Calculated properties

When bis(cyclopentadienyl)cobalt adsorbed on a full inhibitor layer of bis(dimethylamino)dimethylsilane (bound by SiMe2(NMe2)2 + H* → SiC4H12N* + C2H7N; 2.1 per nm²) on a-SiO$_{2}$ with a surface OH coverage of 4.1 per nm² (1.45 nm² cell) is calculated with transition-state theory on r2SCAN+rVV10 (remark: not checked against measurements; one patch of a glass that a learned potential made; the slab has a lower form; with estimated vibrations), the Arrhenius activation energy of molecular desorption at 250 °C is 0.61 eV, the log10 of the frequency factor for molecular desorption in s⁻¹ at 250 °C is 16.2, the common logarithm of k$_{des}$ in s⁻¹ for the molecularly adsorbed species leaving intact at 150 °C is 8.9, the common logarithm of k$_{des}$ in s⁻¹ for the molecularly adsorbed species leaving intact at 250 °C is 10.3 and the common logarithm of k$_{des}$ in s⁻¹ for the molecularly adsorbed species leaving intact at 350 °C is 11.3.